Si<sub>0.5</sub>Ge<sub>0.5</sub>(100)-2×1 with 1 ML of H (one on every dimer atom), O atom (in C4H12HfO4; bonded to C and Hf; O-C 1.40 Å, O-Hf 1.92 Å; one of 2 alike) of reacted Hf(OMe)4 (inserted into a surface Ge-Si bond), coverage 0.82 per nm² by HSE06 ΔSCF on r²SCAN+rVV10 geometries (remark: its lab check passed, but had no case like this; one random arrangement of the alloy; other products may be lower) => core-level O 1s binding energy (from the vacuum level of the adsorbate-free surface, calibrated to one measured line) 536.41 eV
amorphous In-Ga mixed oxide with a molar In-to-Ga ratio of 2:1, In atom (neighbours O at 2.05, 2.17, 2.19, 2.21 and 2.37 Å; H at 1.89 Å; nearest metal Ga at 3.11 Å; 1.89 Å from the defect) at an O vacancy holding two H (charge +2; as one H on metal and a hydroxyl; the missing O was bonded to 3 In and 1 Ga; nearest metals In at 2.1 Å, Ga at 2.1 Å, In at 2.4 Å, In at 2.6 Å and In at 3.3 Å) by LAK on r²SCAN geometries (remark: such values missed their lab check, which had only other elements; a learned potential made the glass) => quadrupole coupling C_Q of ¹¹⁵In -241 MHz, field-gradient asymmetry η 0.59